| Compound | Symmetry | Theory | Formation energy [eV atom⁻¹] | measured |
|---|---|---|---|---|
| InS | I4/mcm | r²SCAN | -0.6 | InS (Pnnm): formation enthalpy -133.9 kJ/mol (298 K) |